When orthorhombic InGaTe2 (#23) is calculated with PBE, the longest Ga–X distance (X = first-shell neighbor) is 3.651 angstrom.

We ran PBE on monoclinic Ga2Al2As3Bi (#6) (ε_biax = -1.5% in the (001) plane) and found that its longest Ga–X distance (X = first-shell neighbor) is 2.663 angstrom and its strain component in the direction normal to (001) is 0.743 %.

We ran PBEsol on orthorhombic InGa3As3Bi (#38) (at 1 gigapascals) and found that its longest Ga–X distance (X = first-shell neighbor) is 2.682 angstrom and its relative volume change is -1.672 %.

When CrB-type NdGa (ε_biax = +2% in the (010) plane) is calculated with PBE, the longest Ga–X distance (X = first-shell neighbor) is 2.654 angstrom and the strain component in the direction normal to (010) is -1.841 %.